DFT results

GGA-PBEsol gives cubic Laves phase PuNi<sub>2</sub> (remark: doubtful: the cell is unstable against strain in DFT) a bulk modulus K of 151 GPa.